Compound	Symmetry	Case	Method	Remark	Result
polar o-phase of ZrO$_{2}$ (Pca2_1) with Si substituting 6.25% of the cations and 1.56% of the O sites left vacant without charge compensation	-	fully relaxed, one Zr$_{30}$Si$_{2}$O$_{63}$ SQS, lowest unconstrained polarization switching pathway found for 32 f.u.	LDA	not checked against measurements; the saddle is unconfirmed; a path that begins at a vacancy wasn't tried	ferroelectric switching barrier 93.9 meV per formula unit
LiF(100)	-	reaction Li* + CH3CN(g) → Li(CH3CN)* at a top Li atom (originally bonded to 5 F), lateral cell area of 1.18 nm²	rev-vdW-DF2//r2SCAN+rVV10	not checked against measurements	energy of reaction for ligand uptake -0.26 eV
NH$_{2}$-functionalized α-cristobalite SiO$_{2}$(101) (4.9 groups nm⁻²)	-	full inhibitor layer of butanethiol (bound by BuSH + NH2* → C4H9S* + NH3), surface cell area 1.63 nm², 4.9 molecules nm⁻²	rev-vdW-DF2//r2SCAN+rVV10	r2SCAN+rVV10 missed its lab check on layers' densities and losses; the slab has a lower form; this layer may not form	total reaction energy of the layer divided by its number of molecules -0.22 eV; reaction energy of putting back the most weakly held molecule -0.29 eV
isolated neutral Co–In diatomic system	-	energetically lowest electronic state obtained	scalar-relativistic r2SCAN	-	energy of the next electron configuration found above the lowest at 0.9 Å separation 0.32 eV; energy of the next electron configuration found above the lowest at 1 Å separation 0.56 eV; energy of the next electron configuration found above the lowest at 1.1 Å separation 0.17 eV; energy of the next electron configuration found above the lowest at 1.2 Å separation 0.01 eV; energy of the next electron configuration found above the lowest at 1.3 Å separation 0.50 eV; energy of the next electron configuration found above the lowest at 1.4 Å separation 0.37 eV
Al(CH3)2F adsorbed on Al/Ir-terminated IrAl(110)	-	-	r2SCAN+rVV10//rev-vdW-DF2	the same calculation in rev-vdW-DF2 missed its lab check on binding energies	harmonic free energy of adsorption at 10 Pa and 200 °C -0.94 eV; harmonic free energy of adsorption at 10 Pa and 300 °C -0.65 eV; harmonic free energy of adsorption at 10 Pa and 400 °C -0.37 eV
surface reaction CH$_{3}$NC* + O* ⟶ CH$_{2}$NC* + OH* on the Co(0001) slab	-	-	harmonic transition-state theory on r2SCAN+rVV10//rev-vdW-DF2	the same calculation in rev-vdW-DF2 missed its lab check on barriers	log₁₀(k$_{1}$/s⁻¹), forward step, per site with θ = 1 for each adsorbed reactant, T = 200 °C 1.0; log₁₀(k$_{1}$/s⁻¹), forward step, per site with θ = 1 for each adsorbed reactant, T = 300 °C 2.8; log₁₀(k$_{1}$/s⁻¹), forward step, per site with θ = 1 for each adsorbed reactant, T = 400 °C 4.1; log10 of the reverse rate coefficient in s⁻¹ per surface site at 300 °C, for unit coverages of the reacting species 8.3
freestanding (100)-oriented monoclinic Hf$_{0.5}$Zr$_{0.5}$O$_{2}$ (P21/c) thin film with a thickness of 6 cation layers	-	alternating planes of hafnium and zirconium, lateral lattice allowed to relax, areas as originally cut, pristine surfaces	one-shot HSE06 on r2SCAN+rVV10 orbitals and geometries	not checked against measurements; the k-mesh can miss a band edge	ionization energy averaged over both surfaces 8.29 eV; mean electron affinity of the two faces 3.12 eV; computed band gap (counting any surface states) 5.17 eV
Si(100)-(2×1), with one F on each dimer atom	-	etch step F(g) → F (on the site's own Ge), with the surface's Si-Si and Ge-F parted (the first reaction of F• near the Ge-Si back bond of (*Si)GeF3; once the site has reacted with 2 F2; Ge in place of the reacting Si atom), 1.18 nm² cell	RPBE//r2SCAN+rVV10	not checked against measurements	reaction energy relative to the separated reactants -3.22 eV
ferroelectric lithium tantalate	-	Sb on the Ta site	DD-RSH-CAM	-	nearest-neighbour Sb–O distance, charge state +2 1.88 Å; displacement of Sb from the lattice site in charge state +2 0.17 Å; nearest-neighbour Sb–O distance, charge state +1 1.92 Å; displacement of Sb from the lattice site in charge state +1 0.20 Å; nearest-neighbour Sb–O distance, charge state 0 1.94 Å; displacement of Sb from the lattice site in charge state 0 0.06 Å
a-InGaO (In:Ga = 1:2)	-	O atom (of a hydroxyl; neighbours Ga at 1.97 Å (which has 5 O), Ga at 1.99 Å (6 O); H at 0.970 Å; 0.97 Å from the defect) at interstitial H (charge +1; as a hydroxyl; nearest metals Ga at 2.5 Å, Ga at 2.5 Å, Ga at 2.7 Å, Ga at 3.3 Å and Ga at 3.5 Å)	r2SCAN ΔSCF	a learned potential made the glass; without the cell's charged background, about 0.2 eV higher per unit of positive charge	ΔBE(O 1s) relative to the O mean in the defect-free film 1.61 eV
ion-pair process [TaCl$_{5}$]2(g) + e⁻ → TaCl$_{5}$⁺(g) + TaCl$_{5}$⁻(g) + e⁻	-	-	B2GP-PLYP-D3(BJ)//ωB97X-D3(BJ)	not checked against measurements	thermodynamic energy threshold E$_{thr}$ at 0 K 8.79 eV
YAl3N4	Cm	Cr on Al's site, an ordered alloy, on the 2a site with 4 N neighbours at a mean 1.95 Å	HSE06	this method missed its lab check on levels	spectral width of the emission at T = 300 K (e⁻ capture, initial q = +1) 0.66 eV
amorphous In-Ga-Zn oxide (In:Ga:Zn = 4:2:3)	-	O atom (neighbours Zn at 1.94 Å (which has 4 O), Ga at 1.99 Å (5 O), In at 2.06 Å (5 O); 2.38 Å from the defect) at an O vacancy holding one H (charge -1; as H on metal; the missing O was bonded to 3 In and 1 Zn; nearest metals In at 2.2 Å, In at 2.2 Å, Zn at 2.3 Å, In at 2.3 Å and Ga at 3.2 Å)	r2SCAN ΔSCF	not checked against measurements; a learned potential made the glass; it may ionize in a larger cell; metals trap two of the electrons, and in HSE06 such forms are almost never as stable as charge +1; without the cell's charged background, about 0.2 eV higher per unit of positive charge	ΔBE(O 1s) relative to the O mean in the defect-free film -0.76 eV
SiO$_{2}$ on the polar planes of SiC (4H polytype, model 4)	-	C atom (bonded to 1 C at 1.57 Å and 3 Si at 1.94 to 1.95 Å; 1.7 Å from the defect's centre; 3.2 Å into the 4H-SiC from the interface at the C face (000-1) of 4H-SiC) at a Si vacancy (charge +1; spin moment 1 μB; 3.9 Å into the 4H-SiC from the interface at the C face (000-1) of 4H-SiC) in a stack	HSE06 ΔSCF	atoms' shifts narrowly missed their lab check; one small model of the interface; the mean of any spin-split line; atoms move off their sites	C 1s core-level shift relative to the mean binding energy inside defect-free 4H-SiC 1.26 eV
amorphous Si$_{3}$N$_{4}$ surface with 4.3 NH$_{2}$ nm⁻² and 4.3 NH nm⁻²	-	reaction N-[C2H6ClSi]* + HfCl4 → N-HfCl3* + [C2H6ClSi]Cl at a full inhibitor layer of dichlorodimethylsilane (bound by SiMe2Cl2 + H* → SiC2H6Cl* + HCl; 2.6 per nm²), A = 1.16 nm², P = 10 Pa	transition-state theory on r2SCAN+rVV10	not checked against measurements; a higher saddle may lie on the way; its edge-sharing tetrahedra may be unusually reactive; one patch of a glass that a learned potential made; the slab has a lower form; with estimated vibrations	log10 of the prefactor of the reaction from the adsorbed state in s⁻¹ at 250 °C 13.1; log10 of the first-order rate constant for reaction of the adsorbed species, in s⁻¹, at 250 °C -17.8
chlorine incorporated in place of oxygen in an amorphous oxide of In, Ga and Zn in the atomic ratio 4:1:1	-	fourfold oxygen site, In–O bonds of 2.13, 2.18, 2.26 and 2.32 Å before substitution, ε$_{F}$ at the CBM, ½Cl$_{2}$ and ½O$_{2}$ as references	r2SCAN	a learned potential made the glass; not checked against measurements; one site in one model; may include the glass's own relaxation	energy required to form the defect in charge state +1 1.61 eV
monoclinic arsenic selenide	-	Ta on the As site, 4e site, 3-fold Se coordination, ⟨d⟩ = 2.42 Å	DD-RSH-CAM	this charge state isn't settled	nearest-neighbour Ta–Se distance, charge state +2 2.36 Å; displacement of Ta from the lattice site in charge state +2 0.69 Å; nearest-neighbour Ta–Se distance, charge state +1 2.41 Å; displacement of Ta from the lattice site in charge state +1 0.60 Å; nearest-neighbour Ta–Se distance, charge state 0 2.31 Å; displacement of Ta from the lattice site in charge state 0 0.81 Å
Sc(CH$_{3}$CH(CH$_{2}$)CH$_{3}$)I2* + H* → ScI$_{2}$* + CH$_{3}$CH(CH$_{3}$)CH$_{3}$* on the Al/Sc-terminated Al$_{3}$Sc(111) surface	-	-	harmonic transition-state theory on RPBE//rev-vdW-DF2	the saddle is only one stage's, and another may be higher; DFT didn't follow the whole path	log₁₀(k$_{1}$/s⁻¹), forward step, per site with θ = 1 for each adsorbed reactant, T = 200 °C 5.6; log₁₀(k$_{1}$/s⁻¹), forward step, per site with θ = 1 for each adsorbed reactant, T = 300 °C 7.0; log₁₀(k$_{1}$/s⁻¹), forward step, per site with θ = 1 for each adsorbed reactant, T = 400 °C 7.9; log10 of the reverse rate coefficient in s⁻¹ per surface site at 300 °C, for unit coverages of the reacting species 4.3
an O vacancy holding two H in amorphous InGaZnO4 of low density (5.24 g/cm³)	-	-	DD-PBE0	a learned potential made the glass; not checked against measurements	standard deviation of the ε(+2/0) transition level across defect sites 0.10 eV; site-to-site variation (standard deviation) of the +2/0 level, after any energetically favorable hop at each charge 0.28 eV
CH$_{3}$CH(CH$_{2}$)CH$_{3}$ transfer from adsorbed Ti(CH$_{3}$CH(CH$_{2}$)CH$_{3}$)Cl$_{3}$ to the Al-terminated Al$_{3}$Ti(110) surface to leave adsorbed TiCl$_{3}$	-	-	harmonic transition-state theory on rev-vdW-DF2	this method missed its lab check on barriers	log₁₀ of the forward rate constant k$_{f}$ (s⁻¹) at 200 °C 7.9; log₁₀ of the forward rate constant k$_{f}$ (s⁻¹) at 300 °C 9.0; log₁₀ of the forward rate constant k$_{f}$ (s⁻¹) at 400 °C 9.7; log10 of the reverse rate coefficient in s⁻¹ per surface site at 300 °C, for unit coverages of the reacting species 9.9
sinoite (disilicon dinitride oxide)	-	$\mathrm{Ti_{i}}$ diffusion, path: the lowest for long-range travel along one line, charge +2	HSE06	a rival form or path lies close; the supercell may bias an open shell's anisotropy; not checked against measurements	∂E$_{m}$/∂ε$_{biax}$ in the (001) plane, tensile strain positive -111 meV/%; slope of the hopping barrier versus tensile strain for uniaxial loading along [100] 8 meV/%
formation of cyclo[C(CHCH)CHCHCHCHCH]* and H* from cyclo[C(CHCH$_{2}$)CHCHCHCHCH]* on the Ru(0001) facet	-	-	rev-vdW-DF2	not checked against measurements	reaction energy with each species adsorbed separately -0.22 eV
the aqueous cleavage of the Ge-H bond of GeH2(SiH3)-H (a cluster model of SiGe) by HF	-	3 further explicit waters, etchant at 1 mol/L, direct path with no adduct	ωB97M-V/SMD//B3LYP-D4	this method missed its lab check; ωB97M-V's barriers for Ge and SiGe are far above those from measured etch rates	maximum Gibbs energy rise from the reactants or any minimum to a later transition state at 25 °C 146.3 kJ/mol; log10 of the per-bond transition state theory rate in s⁻¹ at 25 °C in 1 M etchant -12.8; log_10 of the second-order transition-state theory rate constant per bond in M⁻¹ s⁻¹ (25 °C, dilute limit) -12.8
Si$_{0.5}$Ge$_{0.5}$(100)-(2×1) slab with every dimer atom bonded to a single H	-	etch step (*Ge)2(*SiH)GeH + HCl(g) → (*Ge)2(*SiH)GeCl + H2(g) (HCl replacing H), lateral cell area of 1.22 nm²	r2SCAN+rVV10	one random arrangement of the alloy	germanium-chlorine distance in the transition-state geometry, for the bond that forms 2.92 Å; H-H distance at the transition state (a bond that the reaction forms) 0.83 Å; chlorine-hydrogen distance in the transition-state geometry, for the bond that breaks 1.93 Å; germanium-hydrogen distance in the transition-state geometry, for the bond that breaks 1.93 Å; ν$_{imag}$ of the transition state (lower bound) 557 cm^-1
polar o-phase Hf$_{0.5}$Zr$_{0.5}$O$_{2}$ (Pca2_1) doped with Y on 6.25% of cation sites, with 1.56% of the O sites vacant for charge compensation and a further 3.12% vacant uncompensated	-	fully relaxed, one Hf$_{15}$Zr$_{15}$Y$_{2}$O$_{61}$ special quasirandom structure (SQS), single-domain, x_1 along the long axis and x_3 along P, with P referenced to fluorite	LDA	not checked against measurements	piezoelectric strain coefficient d$_{33}$ -4.8 pm/V; piezoelectric strain coefficient d$_{31}$ 0.9 pm/V; piezoelectric strain coefficient d$_{32}$ -2.6 pm/V; piezoelectric strain coefficient d$_{15}$ -1.1 pm/V; piezoelectric strain coefficient d$_{24}$ 8.5 pm/V; effective piezoelectric coefficient d33,f of a clamped film along c -5.41 pm/V
polar orthorhombic ZrO$_{2}$ (space group Pca2_1) with 3.12% of the cations replaced by Sc and 1.56% of the anions replaced by F	-	all stresses relaxed to zero, one SQS model Zr$_{31}$ScO$_{63}$F, homogeneous (not domain-wall) switching with polar and spacer layers swapped	r2SCAN+rVV10	not checked against measurements	energy of the switched state referenced to the as-built state, dopants staying on the same sites 16.3 meV per formula unit; half of the polarisation reversal 2P_s along the c-axis 52.6 μC/cm²
amorphous Al2O3 with 7.2 OH per nm²	-	reaction O-H* + MoOF4 → O-MoOF3* + HF at a full inhibitor layer of bis(dimethylamino)dimethylsilane (bound by SiMe2(NMe2)2 + H* → SiC4H12N* + C2H7N; 1.8 per nm²), 1.11 nm² cell, gas at 10 Pa	transition-state theory on rev-vdW-DF2//r2SCAN+rVV10	not checked against measurements; a higher saddle may lie on the way; one patch of a glass that a learned potential made; the slab has a lower form; with estimated vibrations	log10 of the net rate per site in s⁻¹ at 250 °C, for this reaction in the absence of competing ones 4.2; log10 of the net rate per site in s⁻¹ at 400 °C, for this reaction in the absence of competing ones 4.1; log10 of the net rate per site in s⁻¹ at 550 °C, for this reaction in the absence of competing ones 3.7
tantalum nitride	P-6m2	freestanding 0.75-nm-diameter nanowire oriented along the [2-1-10] direction, modeled as a periodic Ta$_{6}$N$_{6}$ cell of 12 atoms	PBEsol on rescaled r2SCAN geometries	this method missed its lab check on elements' work functions	work function Φ 4.53 eV
N_O in a-Ga$_{2}$O$_{3}$	-	relative to half a molecule each of N$_{2}$ and O$_{2}$, electron chemical potential at the CBM, O site originally bonded to Ga at 1.83, 1.91 and 1.92 Å	HISS	a learned potential made the glass; not checked against measurements, and a related check on crystals missed; a single hole may be bound too weakly; one site in one model	energy required to form the defect in charge state 0 4.47 eV
non-crystalline In–Ga–Zn oxide with [In]:[Ga]:[Zn] = 1:4:1	-	In atom (bonded to 6 O; 3.34 Å from the defect) at interstitial H (charge +1; as a hydroxyl; nearest metals In at 2.5 Å, In at 2.7 Å, Ga at 3.0 Å, In at 3.2 Å and In at 3.3 Å)	r2SCAN	not checked against measurements; a learned potential made the glass; without the cell's charged background, about 0.2 eV higher per unit of positive charge; with the core hole its sign may differ	initial-state In 1s core-level shift (CLS) from the mean In binding energy in the defect-free film -0.27 eV; initial-state indium 1s core-electron binding energy minus that of the same atom without the defect 0.05 eV
isolated neutral Al–Re diatomic system	-	energetically lowest electronic state obtained	scalar-relativistic r2SCAN	-	energy of the next electron configuration found above the lowest at 0.6 Å separation 0.76 eV; energy of the next electron configuration found above the lowest at 0.7 Å separation 0.78 eV; energy of the next electron configuration found above the lowest at 0.8 Å separation 0.93 eV; energy of the next electron configuration found above the lowest at 1 Å separation 0.91 eV; energy of the next electron configuration found above the lowest at 1.1 Å separation 0.01 eV; energy of the next electron configuration found above the lowest at 1.2 Å separation 0.63 eV
beta-platinum(II) iodide	-	-	optB88-vdW//rev-vdW-DF2	not checked against measurements	enthalpy of formation at 298 K from solid Pt and I2 gas at 1 bar (harmonic approximation) -0.430 eV per atom